Crystal; Case; Theory; Remark; Quadrupole coupling C_Q of ¹⁷O [MHz]
amorphous In-Zn mixed oxide with a molar In-to-Zn ratio of 5:1; O atom (bonded to 3 In and 1 Zn at 2.05 to 2.28 Å), non-defective cell, melt-quench realization 2; r²SCAN with semicore states; "such values missed their lab check; a learned potential made the glass"; 3.15